ordered Mg0.75Zn0.25Au (#123), (1 1 0) slab, 6.9 Å film by PBEsol → mean density of states in a window of roughly ±0.2 eV centred on EF 0.282 states/eV per atom
ScTe3, ultrathin sheet by r2SCAN+SOC → WF 4.67 eV
ilmenite-type LiNbO3, germanium atom occupying a lithium lattice site (Ge_Li), 1 in 8 by r2SCAN → net spin magnetization integrated over the cell 1 Bohr magnetons, maximum spin magnetic moment on a single atom 0.085 Bohr magnetons
ZrSiP2 (P1), As substituting for P (next to 1 Si), 1 in 14 by r2SCAN → unit-cell edge length a 3.644 Å, lattice parameter b 3.731 Å, c lattice constant 5.362 Å, average distance from the impurity site to its closest neighbour 2.299 Å, relative change in mean atomic volume 0.798 %
GaGe2Bi (I-42d), Al substituting for Ge, 1 in 16 by r2SCAN → substitutional energy 0.23 eV
MgLaPd2Al (#129), (1 0 0) slab, 12.8 Å film by HISS → mean density of states in a window of roughly ±0.2 eV centred on EF 0.517 states/eV per atom
ordered GaTe0.5S0.5 (#12) by PET-OMAD-S+D3(BJ) (machine-learned potential) → V/N 24.7 Å³/atom
MnPt3O8, ultrathin sheet by PBEsol → maximum spin magnetic moment on a single atom 2.612 Bohr magnetons
orthorhombic SrCuO2, tungsten atom occupying a copper lattice site (W_Cu), 1 in 8 by AM05 → mean density of states in a window of roughly ±0.4 eV centred on EF 0.219 states/eV per atom
MoIr5Al4 (P4/mmm), neutral Ir vacancy (site 3 of 3), 40-atom cell, from the pure elements by r2SCAN+SOC (remark: doubtful: it includes the strain energy of another functional's geometry) → ΔEf 1.56 eV
Ti2In (#63), (0 1 0) slab, 14.4 Å film by HSE06 (remark: doubtful: it includes the strain energy of another functional's geometry) → surface energy 1.59 J/m^2
HfZr2S3Se3 (R3), sheet, 3 layers by HSE06+D3 → mean distance to the closest neighbouring atom 2.581 Å, height difference Δz between the highest and lowest atoms 15.27 Å, mean layer spacing 6.138 Å
KSrSb (P63/mmc), (11-20) surface, 11.5 Å film by HISS → ionisation energy 3.08 eV
Na2AgAuTe2 (#187) by MACE-MPA-0 (machine-learned potential) (remark: without LO-TO splitting) → ω_max(Γ) 149 cm^-1
Ta4Co5IrAl6 (#42) by PET-OMat-S (machine-learned potential) → transverse sound velocity vt of the polycrystalline aggregate 2.364 km/s, elastic-constant Debye temperature TD 327.1 K
InGa3Se3S, zinc atom occupying a gallium lattice site (Zn_Ga) (next to 1 In, 1 S and 2 Se) in a sheet, 1 in 12 by HSE06 → calculated maximum gap around the Fermi energy 1.343 eV, calculated occupied-unoccupied gap 0.888 eV, net spin magnetization integrated over the cell 1 Bohr magnetons, maximum spin magnetic moment on a single atom 0.153 Bohr magnetons
LaFI2 (#194) by TASK (remark: doubtful: the run may have ended in a false, metastable or unconverged electronic or spin state) → electron effective mass m* 2.19 m_e
Pd2SeS3 (P21) by MS-PBEl → calculated smallest direct gap 1.189 eV
Ag2HgGeS2Se2 (Fmm2), Bi substituting for Se, 1 in 8 by r2SCAN → unit-cell edge length a 7.891 Å, lattice parameter b 8.441 Å, c lattice constant 11.98 Å, average of the 4 shortest interatomic distances from the doping site 2.834 Å, relative change in mean atomic volume 0.447 %
In5GaP6 (#5) by MS0 → electron effective mass m* 0.09 m_e
La4Cu4O4SSe3 (#99), neutral copper vacancy (V_Cu), 32-atom cell, from the pure elements by HSE06 (remark: doubtful: it includes the strain energy of another functional's geometry) → ΔEf 1.00 eV
Cd6SSe5 (#157) by r2SCAN → V/N 28.3 Å³/atom
MgSc4PdCu2 (#166), (11-20) slab, 7.0 Å film by HSE12s → mean density of states in a window of roughly ±0.2 eV centred on EF 0.859 states/eV per atom
Y8AuGe5 (#82), neutral yttrium vacancy (V_Y) (next to 3 Ge), 28-atom cell by r2SCAN+SOC → mean density of states in a window of roughly ±0.4 eV centred on EF 0.469 states/eV per atom
Ta2Mo (#164), neutral tantalum-on-molybdenum antisite defect (Ta_Mo), 36-atom cell by PBEsol → mean density of states in a window of roughly ±0.4 eV centred on EF 0.974 states/eV per atom
TiAgIn (#194) by PET-OMAD-S (machine-learned potential) → arithmetic mean of the Voigt and Reuss shear moduli 45.64 GPa, E_VRH 120.1 GPa, C11 188.2 GPa, C12 93.33 GPa, C13 63.06 GPa, C33 168.3 GPa
Ti7Nb3 (C2/m) by PET-OMat-S (machine-learned potential) → formation enthalpy 0.06 eV/atom
Mg2Ag3In (#65), neutral interstitial hydrogen (H_i), 36-atom cell, from the pure elements by PET-OMAD-S (machine-learned potential) → ΔEf 0.44 eV
Au2AgSn4 (#166), (10-11) slab, 3.9 Å film by r2SCAN → mean distance to the closest neighbouring atom 2.765 Å, film thickness measured between the outermost atomic centers 2.257 Å, shortest nearest-neighbor distance 2.748 Å
CaMgAg5 (I-4m2) by HSE06 → calculated energy band gap 0.00 eV
Co4PtNiAl2 (#12) by PBEsol → mean density of states in a window of roughly ±0.4 eV centred on EF 1.110 states/eV per atom, electron spin polarization in an energy window around EF -52.97 %, maximum spin magnetic moment on a single atom 1.353 Bohr magnetons
CaNi4Sn6 (#121) by MACE-MPA-0 (machine-learned potential) → arithmetic mean of the Voigt and Reuss shear moduli 33.56 GPa, E_VRH 88.31 GPa, C11 131.9 GPa, C12 49.78 GPa, C13 53.24 GPa, C33 143.5 GPa